Simulation summary

PBEsol on HSE06 geometries run on alpha-alumina [R-3c], interstitial Ta atom (Ta_i), charge -1, spin 1, about C1 symmetry, nucleus: Ta with 5 O at 2.14 to 2.23 Å and 2 Al at 2.34 Å, part of the defect and with the most spin (remark: this charge is never the stable one; the ground state is unsure) finished: spin density integrated over the atom's Voronoi cell = 1.149 electrons